Compound	System	Theory	Result
post-reactive complex for SiH₂F₂ + AlH₃ → SiH₃F + AlH₂F (ligand exchange, gas phase)	in the singlet electronic state	ωB97X-D3(BJ)	r_Si–F (bond cleaved in the reaction) 2.76 Å; Mayer bond order of the reaction's scissile Si–F bond 0.07; r_Al–H (bond cleaved in the reaction) 3.52 Å; Mayer bond order of the reaction's scissile Al–H bond 0.00; Si–H distance (bond formed in the reaction) 1.47 Å; Si-H MBO (bond formed on reaction) 0.97
activated complex through which MoOF₄ and SiCl₄ exchange ligands in the gas phase to form MoOClF₃ and SiCl₃F	S = 0 pathway	ωB97X-D3(BJ)	forming Si–F bond length 2.14 Å; MBO(Si···F) for the bond being formed 0.30
the gas-phase protolysis SiH2ClF + HF → SiH2F2 + HCl	-	ωB97X-D3(BJ)	distance between the newly bonded Si and F atoms in the first product 1.59 Å; Mayer bond order of the new Si-F bond in the first product 1.12; first product's Hirshfeld charge on silicon 0.53 e; H–Cl internuclear separation for the new bond in the second-listed product 1.28 Å; second-product Mayer bond order for the newly created H–Cl bond 0.99
the transition state of the gas-phase ligand exchange SiF4 + BBr3 → SiBrF3 + BBr2F	singlet path	ωB97X-D3(BJ)	d(Si–F) of the breaking bond 1.80 Å; breaking-bond Si-F MBO 0.65; d(B–Br) of the breaking bond 2.07 Å; breaking-bond B-Br MBO 0.89; forming Si–Br bond length 2.48 Å; MBO(Si···Br) for the bond being formed 0.69
gaseous SiF3(hmds)	name: (bis(trimethylsilyl)amino)trifluorosilane	ωB97X-D3(BJ)	distance from the silicon centre to a ligand fluorine atom 1.586 Å; distance from the silicon centre to a ligand nitrogen atom 1.674 Å; smallest F-Si-F angle (at the central atom) 105 degrees; largest F-Si-F angle (at the central atom) 106 degrees; smallest F-Si-N angle (at the central atom) 111 degrees; largest F-Si-N angle (at the central atom) 114 degrees
post-reactive complex for InHF₂ + SiH₄ → InH₂F + SiH₃F (ligand exchange, gas phase)	in the singlet electronic state	ωB97X-D3(BJ)	Si–F distance (bond formed in the reaction) 1.66 Å; Si-F MBO (bond formed on reaction) 0.85